When Ta2AlC MAX phase(10-10) surface (10.6 Å thick film) is calculated with r²SCAN+SOC (remark: doubtful: it includes the strain energy of another functional's geometry), the surface formation energy is 3.16 J/m².
We ran DFT-PBEsol on the (110) surface of Rh4Al [I4/m] (8.4 Å film) and found that its surface formation energy is 2.87 J/m².
We ran DFT-PBEsol on the (101) surface of Ba2TmCu3O6 [P4/mmm] (7.3 Å film) and found that its surface formation energy is 0.86 J/m².
We ran hybrid DFT (HSE06) on the (100) surface of K2MgSnTe4 [I-42m] (4.3 Å film) and found that its surface formation energy is 0.16 J/m².